First-principles data

Compound & Case & Theory & Remark & Result \\
\hline
bare (0001) face of ruthenium & reaction Ru(acac)3 → Ru(acac)2* + acac* (Ru(acac)3 = tris(acetylacetonato)ruthenium) at a full inhibitor layer of bis(dimethylamino)dimethylsilane (bound by SiMe2(NMe2)2 → SiC6H17N2* + ½ H2; 1.9 per nm²), surface cell area 1.57 nm² & optB88-vdW//r2SCAN+rVV10 & not checked against measurements; a structure isn't fully relaxed; a surface atom is drawn up, over an unknown barrier; from a constrained structure, not a true saddle & saddle-point energy relative to the isolated reactants 4.13 eV; E$_{TS}$ − E$_{IS}$, with the adsorbed state as initial state (IS) 5.55 eV; transition-state energy difference between the inhibited and uninhibited surfaces (inhibited − uninhibited, each at its best site) 7.04 eV \\
amorphous HfO$_{2}$ surface with an OH density of 6.7 nm⁻² & reaction O-H* + HfCpCl3 → O-HfCl3* + CpH (HfCpCl3 = trichloro(cyclopentadienyl)hafnium) at a full inhibitor layer of acetylacetone (enol) (bound by Hacac + OH* → C5H7O2* + H2O; 3.3 per nm²), less one molecule per cell,, 1.19 nm² periodic slab, gas held at 10 Pa & transition-state theory on rev-vdW-DF2//r2SCAN+rVV10 & not checked against measurements; one patch of a glass that a learned potential made; with estimated vibrations & base-10 logarithm of the per-site net rate in s⁻¹ at 150 °C, assuming no competing reactions -14.8; base-10 logarithm of the per-site net rate in s⁻¹ at 250 °C, assuming no competing reactions -12.3; base-10 logarithm of the per-site net rate in s⁻¹ at 350 °C, assuming no competing reactions -10.6 \\